First-principles data

DFT-PBEsol predicts that KInGa2 (space group Fm-3m) (remark: doubtful: the cell and its end members may not have kept one structure) has an excess enthalpy over a mechanical mixture of Fm3̄m KIn₃ and Fm3̄m KGa₃ of -23.32 meV/atom.